DFT results

The germanium–niobium complex (Ge(Zr)–Nb(Zr)) in monoclinic zirconium dioxide in P2_1/c, #14 (charge 0, spin 1/2, about C1 symmetry, nucleus: Nb with 7 O at 1.94 to 2.30 Å, part of the defect, 3.88 Å from the atom with the most spin) was studied in DD-PBE0 on HSE06 geometries (remark: this charge is never the stable one), where its local spin population from Voronoi analysis equals 0.015 electrons. The gallium–oxygen complex (Ga(Si)–O(C)) in 4H-silicon carbide (4H polytype, charge 0, spin 1/2, on the hexagonal site of Si and the quasi-cubic site of C, about C1 symmetry, nucleus: Si with 4 C at 1.84 to 1.89 Å, 3.15 Å from the atom with the most spin) was studied in HSE06, where its local spin population from Voronoi analysis equals 0.018 electrons, its integrated s spin density inside the atomic PAW sphere equals 0.008 electrons, its atomic p spin population ρp (PAW sphere) equals 0.005 electrons and its d-projected spin magnetization within the atom's PAW sphere equals 0.001 electrons. Within HSE06, Sc on Hf's site next to Sn on Hf's site in monoclinic HfO2 in P21/c (charge 0, spin 1/2, about C1 symmetry, nucleus: Sc with 7 O at 2.05 to 2.34 Å, part of the defect, 2.19 Å from the atom with the most spin) is found to have a local spin population from Voronoi analysis of -0.009 electrons, an integrated s spin density inside the atomic PAW sphere of -0.001 electrons, an atomic p spin population ρp (PAW sphere) of -0.002 electrons and a d-projected spin magnetization within the atom's PAW sphere of -0.009 electrons. The tellurium–vacancy pair (Te(Si)–V(Si)) in diamond cubic silicon in Fd-3m, #227 (charge 0, spin 1, about C3v symmetry, nucleus: Si with 3 Si at 2.35 to 2.37 Å, with the most spin, mean of 3 alike) was studied in HSE06 (remark: the ground state is unsure), where its local spin population from Voronoi analysis equals 0.371 electrons, its integrated s spin density inside the atomic PAW sphere equals 0.046 electrons, its atomic p spin population ρp (PAW sphere) equals 0.116 electrons and its d-projected spin magnetization within the atom's PAW sphere equals 0.001 electrons. Substitutional antimony on the lanthanum site in A-lanthana (charge +1, spin 1/2, about C3v symmetry, nucleus: La with 7 O at 2.40 to 2.75 Å, 5.65 Å from the atom with the most spin, mean of 3 alike) was studied in r2SCAN on HSE06 geometries (remark: this charge is never the stable one), where its local spin population from Voronoi analysis equals 0.002 electrons. Within PBEsol on HSE06 geometries, the carbon–hafnium complex (C(Al)–Hf(Al)) in alpha-aluminum oxide (charge +1, spin 1/2, about C3 symmetry, nucleus: Al with 6 O at 1.77 to 2.21 Å, 3.0 Å from the atom with the most spin, mean of 3 alike) (remark: this charge is never the stable one) is found to have a local spin population from Voronoi analysis of 0.004 electrons. The boron–magnesium complex (B(N)–Mg(B)) in h-boron nitride in P6_3/mmc, #194 (at the measured lattice, charge +2, spin 1/2, about Cs symmetry, nucleus: Mg with 3 N at 2.15 to 2.18 Å and 1 B at 2.28 Å, part of the defect, 2.28 Å from the atom with the most spin) was studied in PBEsol on HSE06 geometries, where its local spin population from Voronoi analysis equals 0.071 electrons. Within HSE06, the carbon–potassium complex (C(Si)–K(i)) in alpha-quartz silica in P3_221, #154 (charge 0, spin 1/2, about C1 symmetry, nucleus: Si with 4 O at 1.59 to 1.64 Å, 2.74 Å from the atom with the most spin) is found to have a local spin population from Voronoi analysis of 0.004 electrons, an integrated s spin density inside the atomic PAW sphere of 0.001 electrons, an atomic p spin population ρp (PAW sphere) of 0.002 electrons and a d-projected spin magnetization within the atom's PAW sphere of 0.001 electrons. W on Hf's site next to a vacancy of O in HfZrO4 in Pc (polar orthorhombic phase, Hf and Zr in alternate (001) planes, charge +1, spin 1/2, on the O site with 2 Hf and 2 Zr at a mean 2.19 Å, about C1 symmetry, nucleus: Zr with 6 O at 2.03 to 2.34 Å, 3.35 Å from the atom with the most spin) was studied in r2SCAN on HSE06 geometries, where its local spin population from Voronoi analysis equals 0.002 electrons. Within HSE06, a cadmium substitutional in diamond-cubic germanium (at the measured lattice, charge -1, spin 1/2, about Cs symmetry, nucleus: Ge with 4 Ge at 2.44 to 2.46 Å, 6.25 Å from the atom with the most spin, mean of 2 alike) (remark: probably depends on the cell's size; sensitive to the k-mesh) is found to have a local spin population from Voronoi analysis of 0.029 electrons, an integrated s spin density inside the atomic PAW sphere of 0.001 electrons, an atomic p spin population ρp (PAW sphere) of 0.017 electrons and a d-projected spin magnetization within the atom's PAW sphere of 0.001 electrons. Within HSE06, substitutional scandium on the tin site in rutile tin dioxide (charge 0, spin 1/2, about Cs symmetry, nucleus: Sc with 6 O at 2.02 to 2.26 Å, part of the defect, 2.26 Å from the atom with the most spin) is found to have a local spin population from Voronoi analysis of -0.009 electrons, an integrated s spin density inside the atomic PAW sphere of -0.001 electrons, an atomic p spin population ρp (PAW sphere) of -0.002 electrons and a d-projected spin magnetization within the atom's PAW sphere of -0.008 electrons. Within HSE06, a vacancy of P next to interstitial H in zinc-blende InP in F-43m (charge +1, spin 1/2, about Cs symmetry, nucleus: P with 4 In at 2.55 to 2.56 Å, 6.46 Å from the atom with the most spin, mean of 2 alike) (remark: this charge is never the stable one) is found to have a local spin population from Voronoi analysis of 0.015 electrons, an integrated s spin density inside the atomic PAW sphere of 0.002 electrons and an atomic p spin population ρp (PAW sphere) of 0.007 electrons.